| Crystal | Symmetry | System | Theory | Remark | Surface energy per unit area [J m⁻²] |
|---|---|---|---|---|---|
| Y2Cr2CSi2 | C2/m | (100) surface, 8.5 Å film | HSE06 | doubtful: it includes the strain energy of another functional's geometry | 1.18 |